DFT results

Calculations on Ni at the (10-13)[1-210] symmetric tilt grain boundary of hcp Ru (on the Ru site under the strongest compression, 1 solute/0.67 nm²) with DFT (r2SCAN) (remark: this method missed its lab check) yield a segregation energy relative to a substitutional site in bulk Ru (negative = favorable segregation) of -0.44 eV.